Simulation summary

formula, symmetry, theory, orbital-resolved DOS at EF for Ti 3d (eV⁻¹ per Ti atom), orbital-resolved DOS at EF for Nb 4d (eV⁻¹ per Nb atom)
tetragonal TiNb3, P4/mmm, r²SCAN, 1.48, 1.20